According to r2SCAN, SmCuIn (P-62m, no. 189) has a colour CIELAB (L*) of 78, a colour CIELAB (a*) of -5, a colour CIELAB (b*) of 5 and a colour CIELAB (C*) of 7.